Calculated properties

nitronium nitrate (N₂O₅), at 0.5 GPa
functional: evGW@r2SCAN
theoretical smallest valence-to-conduction band gap at the same k-point: 7.408 eV